Simulation summary

Ba3Pt7Au2 (space group #166) was studied in r2SCAN (remark: metallic, and in good metals electrons carry most of the heat), where its B/G equals 2.80, its longitudinal sound velocity equals 3.57 km/s, its shear wave velocity equals 1.75 km/s, its average speed of sound equals 1.97 km/s, its θ_Debye equals 213 K and its glass limit of κ_lat equals 0.52 W/(m K).

Within r2SCAN, Ca2Pd4Ga3Ge (space group #115) (remark: metallic, and in good metals electrons carry most of the heat) is found to have a B/G of 6.44, a longitudinal sound velocity of 3.67 km/s, a shear wave velocity of 1.32 km/s, an average speed of sound of 1.50 km/s, a θ_Debye of 168 K and a glass limit of κ_lat of 0.50 W/(m K).

Ca3Y3ScSe8 (space group #166) was studied in r2SCAN+rVV10, where its compression modulus equals 60 GPa.

Li7Ba2CuN4 (space group #44) was studied in r2SCAN, where its ΔE(VB1–VB2) equals 0.05 eV.